Simulation summary

According to scalar-relativistic LDA, a two-atom system of uncharged P and Sn in free space (lowest electronic state found, relative to the separated-atom limit) (remark: not checked against measurements) has an interaction energy at a separation of 2 Å of -3.130 eV and an interaction energy at a separation of 2.2 Å of -3.769 eV.
At the RPBE level, Cl substituting for Mo at the coincidence interface of tetragonal MoSi2(110) with Ti(0001) (0.71 nm² of interface per solute atom, supercell with 4:9 surface cells, rotation angle 0.1°, in-plane strains in Ti of 2.8% and 2.5%) (remark: not checked against measurements; an idealized interface, with no sites tried inside the Ti) shows a minimum segregation energy over all sites, relative to a substitutional site in bulk MoSi2 (negative if bound) of -4.03 eV.
At the HSE06 hybrid DFT level, an O atom (bonded to 1 H at 0.97 Å, 1 Si at 1.74 Å and 1 Al at 1.82 Å; bonded to the added H; 1.2 Å into the amorphous SiO2 from the interface) at interstitial H (charge +1; 1.9 Å into the amorphous SiO2 from the interface) in a stack of amorphous Al2O3 on amorphous SiO2 (remark: one small model of the interface) shows an oxygen partial atomic charge (IAO scheme, ground state) of -0.77 e.
At the PBEsol ΔSCF on r2SCAN+rVV10 geometries level, a surface Si atom (bonded to 3 Co and 3 Si, and to Cl of the adsorbate; level with the adsorbate-free surface's top heavy atom) beside reacted SiH3Cl (split into SiH3 (on Co and Si) and Cl (on Co and Si)) on clean Si-Co-Si trilayer-terminated CoSi2(111) (adsorbate coverage of 0.91 per nm²) (remark: its lab check passed, but had no case like this; other products may be lower) shows a Si 2p3/2 binding energy (referenced to the Fermi level, calibrated to one measured line) of 99.79 eV and a ΔBE(Si 2p3/2) vs. the substrate peak of 0.21 eV.
According to HSE06+rVV10 on r2SCAN+rVV10 geometries, one W atom on free-standing monolayer 1H-WS2 with a vacancy of one W and three of its S neighbours (cut from the upper face) (binding site reached from above, in-plane periodic sheet, 77 atoms per cell excluding the adatom) has a HOMO energy referenced to vacuum at the atom-bearing face of -5.75 eV and an absolute LUMO level on the vacuum scale, atom side of -5.03 eV.
At the DD-PBE0 on HSE06 geometries level, an aluminum-on-silicon substitution in 4H-SiC (4H polytype, charge 0, spin 1/2, on the hexagonal site of Si, about C1 symmetry, nucleus: Si with 4 C at 1.85 to 1.90 Å, 1.85 Å from the atom with the most spin, mean of 2 alike) (remark: the cell is far too small for this state; sensitive to the k-mesh; the isotropic part lacks core polarization) shows an A_iso(²⁹Si) of 9.16 MHz and an anisotropic ²⁹Si hyperfine constant b (A∥ = a + 2b) of -0.30 MHz.
According to r2SCAN+rVV10//rev-vdW-DF2, Al(CH3)3* on Ni(111) (remark: the same calculation in rev-vdW-DF2 missed its lab check; some starts fell apart, so it may be short-lived) has an adsorption energy E_ads (negative = bound) of -1.72 eV and a formation energy referenced to solid Al and gas-phase CH4 and H2 of 0.46 eV.
At the PBE0-D3(BJ) level, the gas-phase reaction AlF → Al + F (remark: not checked against measurements) shows a reaction enthalpy at 298 K of 650.6 kJ/mol and a ΔS_rxn (298 K, 1 bar) of 108 J/(mol K).
According to ωB97M(2)//PBE0-D3(BJ), the gas-phase reaction In(vinyl)Cl2 → InHCl2 + C2H2 (remark: not checked against measurements) has a reaction enthalpy at 298 K of 160.5 kJ/mol.
At the ωB97M-V//ωB97X-D3(BJ) level, gaseous ZrCl3(NC4H8) (name: trichloro(pyrrolidino)zirconium) shows a N 2p component of the MO emptied upon vertical ionization of 62 %, a H 1s component of the MO emptied upon vertical ionization of 11 %, a Zr 4d component of the MO emptied upon vertical ionization of 10 %, a Cl 3p component of the MO emptied upon vertical ionization of 8 %, a C 2p component of the MO emptied upon vertical ionization of 7 % and an RMS radius of the orbital vacated by vertical ionization of 1.7 Å.
According to HISS, interstitial H near the interface of nitrided SiO2 on the polar faces of 4H-SiC (1.9 Å into the amorphous SiO2 from interface 1, the Si face, (0001), of 4H-SiC against nitrided SiO2, bonded to 1 N at charge +1, bonded to 1 Si at charge -1) (remark: one site in one model; the same calculation in HSE06 missed its lab check) has an E(+1/-1) − EV in terms of the 4H-SiC valence band edge of 2.64 eV.
According to HSE06 hybrid DFT, substitutional hafnium in C (No. 227) (remark: not converged with the cell's size; spin-orbit coupling matters here, and is left out; less sure for a partly filled d or f shell; the host's gap may be too narrow) has an ε(1-/0) − Ev of 4.93 eV and an Ec − ε(1-/0) of 0.37 eV.
At the a collision-limit estimate on r2SCAN-D4//PBE0-D3(BJ) level, the gas-phase reaction Ge(tBu)4 → Ge(tBu)3 + tBu (remark: not checked against measurements) shows a log10 k∞ (s⁻¹), upper bound, 200 °C of -1.6, a log10 k∞ (s⁻¹), upper bound, 300 °C of 2.5 and a log10 k∞ (s⁻¹), upper bound, 400 °C of 5.4.
According to scalar-relativistic r2SCAN, a two-atom system of uncharged Cr and Mn in free space (in the lowest electronic state located) has an energy of the HOMO with the atoms 0.2 Å apart of -5.08 eV, an energy of the HOMO with the atoms 0.25 Å apart of -5.18 eV, an energy of the HOMO with the atoms 0.3 Å apart of -5.79 eV, an energy of the HOMO with the atoms 0.35 Å apart of -6.53 eV, an energy of the HOMO with the atoms 0.4 Å apart of -5.61 eV and an energy of the HOMO with the atoms 0.45 Å apart of -4.24 eV.
According to B3LYP-D4/C-PCM, the aqueous cleavage of the Si-O bond of Si(OH)2-O in the ring Si(OH)2O(Si(OH)2O)3 (a cluster model of SiO2) by HF with H3O⁺ (1 M pre-complexed etchant, +3 explicit H2O, associative route) (remark: this method missed its lab check) has a ΔG(lower → upper point) at T = 25 °C using the barrier-determining pair from ωB97M-V of 41.5 kJ/mol.
At the HSE06 + Boltzmann transport with a constant mean free path level, Ca4Rh3H12 (Im-3m) (r2SCAN structure) (remark: the same calculation in r2SCAN missed its lab check; the mean Hall coefficient's sign depends on the scattering that is assumed) shows a 295 K ordinary Hall coeff. (low field, − for electrons, + for holes) of -0.495 ×10⁻¹⁰ m³/C.
At the HSE06 + Boltzmann transport with a constant mean free path level, YPt2In (No. 194) (DFT-r2SCAN optimised crystal structure) (remark: not checked against measurements) shows an orbital contribution to the transverse MR ratio (3-axis avg., B·λ = 100 T·nm) of 1.2 %, an orbital contribution to the transverse MR ratio (3-axis avg., B·λ = 1000 T·nm) of 35 %, a longitudinal orbital MR (three-axis average, field × mean free path = 100 T nm) of 0.59 % and a longitudinal orbital MR (three-axis average, field × mean free path = 1000 T nm) of 14 %.
According to r2SCAN+rVV10//rev-vdW-DF2, the reaction 3 MoH2Cp2(g) + 2 Si2Cl6(g) → Mo3Si(s) + 3 SiCl4(g) + 6 CpH(g) (remark: this method missed its lab check, putting depositions too far uphill) has a ZPE-uncorrected reaction energy (electronic energies only) of -0.63 eV, a ΔG_rxn (200 °C, each gas at 1 bar) of -3.54 eV, a ΔG_rxn (300 °C, each gas at 1 bar) of -4.17 eV and a ΔG_rxn (400 °C, each gas at 1 bar) of -4.78 eV.
According to transition-state theory on ωB97M(2)//PBE0-D3(BJ), the gas-phase reaction ZnH(OEt) → ZnH2 + MeCHO (remark: not checked against measurements) has a log10(k∞/s⁻¹) at 200 °C of -3.0, a log10(k∞/s⁻¹) at 300 °C of -0.1 and a log10(k∞/s⁻¹) at 400 °C of 1.9.
According to HSE06 ΔSCF on r2SCAN geometries, a carbon-on-silicon substitution in alpha-quartz SiO2 (No. 154) (charge 0, atom: O with 1 C at 1.40 Å and 1 Si at 1.64 Å, 1.4 Å from the defect) (remark: such values missed their lab check) has an O 1s core-electron binding energy shift (ΔCEBE) relative to the pristine lattice of 0.40 eV.
According to DFT-LDA, the P21/c monoclinic phase of Hf0.5Zr0.5O2 with Lu dopants at 18.8% of cation sites and charge-neutralizing O vacancies at 4.69% of sites (no applied stress, one SQS realization with cell contents Hf13Zr13Lu6O61) (remark: not checked against measurements; the monoclinic phase is strongly distorted) has a calculated VBM–CBM gap (counting any defect levels) of 3.58 eV.
According to RPBE on rescaled rev-vdW-DF2 geometries, Pt in place of one Rh atom 0.5 Å below the Si-terminated MnP-type RhSi(011) surface (axes b < a < c) (remark: the same calculation in rev-vdW-DF2 missed its lab check on pure metals) has an E_f(Pt_Rh) with respect to solid Pt and Rh of -0.08 eV and a segregation energy E_seg with respect to the same type of site at a depth of 3.3 Å (negative if this site is favoured) of -0.20 eV.
At the RPBE-D3//r2SCAN+rVV10 level, H2O2 on fluorinated wurtzite ZnO(10-10), surface F density 11.9 × 10¹⁴ cm⁻² (adsorbed without dissociation, 0.75/nm²) (remark: not checked against measurements; the surface is metastable, as it has a lower form) shows an adsorption energy (negative if bound) of -0.79 eV.
At the PBEsol ΔSCF on r2SCAN+rVV10 geometries level, a C atom (in CH5AlN; bonded to 3 H and Al) of the adsorbed product of the step N-AlMe2* + NH3 → N-AlMe(NH2)* + CH4 (earlier: AlMe3 monomer binds at N-H and loses Me as CH4) on AlN(10-10) with one NH2 adsorbed at each top-layer Al site and one H at each top-layer N site (adsorbate coverage of 1.08 per nm²) (remark: its lab check passed, but had no case like this; the product may have lower forms) shows a C 1s binding energy (referenced to the vacuum level of the adsorbate-free surface, calibrated to one measured line) of 287.88 eV.
According to GGA-PBEsol, interstitial Si in zinc-blende GaP (F-43m) (in the lowest form on its migration path) (remark: a rival form or path lies close; not checked against measurements) has an Ω_rel at q = 0 of 22.4 Å³.
At the GGA-PBEsol level, the band of the wag of OH2 bonded to Hf (mixed with the rock of OH2 bonded to Hf; bend of OH bonded to two Hf; the lower in wavenumber of 2 such; one mode per cell) on hydroxylated m-HfO2(-111) with 2.3 terminal OH, 2.3 bridging OH and 2.3 adsorbed H2O per nm² (cell covering 1.3 square nanometres) (remark: not checked against measurements; rough, from few k-points) shows an infrared intensity per cell, sum of the two in-plane polarizations of 110 km/mol.
According to optB88-vdW//rev-vdW-DF2, the surface reaction H2O2* + Cl* ⟶ OOH* + HCl* on the Rh(111) slab (remark: not checked against measurements; a bond is so stretched that an adsorbate may be little more than its pieces) has a reaction energy E_rxn, non-interacting separate adsorbates of 1.19 eV.
According to r2SCAN+rVV10, the reaction C4H12NOSi* + H* → C4H13NOSi at a full inhibitor layer of bis(dimethylamino)dimethylsilane (bound by SiMe2(NMe2)2 + H* → SiC4H12N* + C2H7N; 2.0 per nm²) on amorphous TiO2 surface bearing 4.1 OH groups per nm² (cell footprint 1.46 nm²) (remark: this method missed its lab check on layers' densities and losses; one patch of a glass that a learned potential made) has a reaction energy with products adsorbed of 0.08 eV, an energy change of reaction, with the gaseous product released from the surface of 1.57 eV and a by-product desorption energy of 1.49 eV.
At the PBE0-D3(BJ)//ωB97X-D3(BJ) level, the gas-phase reaction e + Ru(C4H6)(CO)2 → CO⁺ + Ru(C4H6)(CO) + 2e (ligand: butadiene) (remark: not checked against measurements) shows a minimum energy thermochemically required for the reaction at 0 K of 15.97 eV.
At the LAK on r2SCAN geometries level, a Ga atom (bonded to 5 O at 1.85 to 2.13 Å) in amorphous InGaZnO4 of low density (5.24 g/cm³) (defect-free, quenched sample 4) (remark: such values missed their lab check; a learned potential made the glass) shows a ⁷¹Ga C_Q of 19.9 MHz.
According to HSE06 + Boltzmann transport with a constant mean free path, Sc2Pd (No. 227) (DFT-r2SCAN optimised crystal structure) (remark: the same calculation in r2SCAN missed its lab check; it has a gap, or nearly one, in some functional, so may be no metal) has a Hall carrier concentration nH at 295 K (from the magnitude of the mean RH) of 3.91 ×10²² cm⁻³ and a Hall mobility μH at 295 K per nanometer of mean free path of 0.546 cm²/(V s).
According to HSE06 on HSE06+D3(BJ) geometries, a Hf atom (bonded to 6 O at 2.03 to 2.15 Å; 6.0 Å into the amorphous HfO2 from the interface) in a stack of a-HfO2/ML-WSe2 (remark: one small model of the interface) has a hafnium partial atomic charge (IAO scheme, ground state) of 1.60 e.